Simulation summary

Bi₇Zn₁₆AlV₈O₄₈ (#1) | HSE06 | calculated E_gap: 3.96 eV